Calculated properties

PBEsol+DMFT run on BaPd2Sb2, (100) film, about 7 Å thick finished: max. long-lived d moment (PM state) = 0.040 μ_B, largest instantaneous d-shell magnetic moment = 0.706 μ_B, quasiparticle mass enhancement factor m*/m_b = 1.018
PBEsol+DMFT run on Cr6 P4 Zr1 [P-6m2, hexagonal] finished: max. long-lived d moment (PM state) = 0.713 μ_B, largest instantaneous d-shell magnetic moment = 2.072 μ_B, quasiparticle mass enhancement factor m*/m_b = 1.576
PBEsol+DMFT run on FeAuZn [P4/nmm] finished: max. long-lived d moment (PM state) = 1.798 μ_B, largest instantaneous d-shell magnetic moment = 2.338 μ_B
PBEsol+DMFT run on Co4Ni3 [P63/m], (0001) surface, 5.9 Å film finished: max. long-lived d moment (PM state) = 1.288 μ_B, largest instantaneous d-shell magnetic moment = 1.766 μ_B, quasiparticle mass enhancement factor m*/m_b = 3.095
PBEsol+DMFT run on BaIrRhP2 [I-4m2], (100) surface, 3.9 Å film finished: max. long-lived d moment (PM state) = 0.123 μ_B, largest instantaneous d-shell magnetic moment = 1.162 μ_B, quasiparticle mass enhancement factor m*/m_b = 1.054
PBEsol+DMFT run on Co2 Ta1 [Fd-3m, cubic], arsenic-for-cobalt substitution (As_Co), 1 in 16 finished: max. long-lived d moment (PM state) = 0.205 μ_B, largest instantaneous d-shell magnetic moment = 1.479 μ_B
PBEsol+DMFT run on Zr2VAl3 [R-3m] finished: max. long-lived d moment (PM state) = 0.923 μ_B, largest instantaneous d-shell magnetic moment = 2.139 μ_B
PBEsol+DMFT run on B2 Fe2 Ni1 [P4/mbm, tetragonal], platinum-for-nickel substitution (Pt_Ni), 1 in 8 finished: max. long-lived d moment (PM state) = 0.862 μ_B, largest instantaneous d-shell magnetic moment = 1.909 μ_B
PBEsol+DMFT run on half-Heusler TiPtGe [F-43m, cubic], chromium-for-titanium substitution (Cr_Ti), 1 in 8 finished: max. long-lived d moment (PM state) = 2.896 μ_B, largest instantaneous d-shell magnetic moment = 3.284 μ_B
PBEsol+DMFT run on Cr1 Mo1 N4 W2 [P-6m2, hexagonal], (11-20) face, 4.2 Å film finished: max. long-lived d moment (PM state) = 0.905 μ_B, largest instantaneous d-shell magnetic moment = 2.064 μ_B, quasiparticle mass enhancement factor m*/m_b = 1.542
PBEsol+DMFT run on TiRhCu2 [I4/mmm], (100) surface, 7.1 Å film finished: max. long-lived d moment (PM state) = 0.194 μ_B, largest instantaneous d-shell magnetic moment = 1.637 μ_B, quasiparticle mass enhancement factor m*/m_b = 1.121
PBEsol+DMFT run on Pd2 Sc3 [P4/mbm, tetragonal], (100) face, 3.6 Å film finished: max. long-lived d moment (PM state) = 0.002 μ_B, largest instantaneous d-shell magnetic moment = 0.758 μ_B, quasiparticle mass enhancement factor m*/m_b = 1.003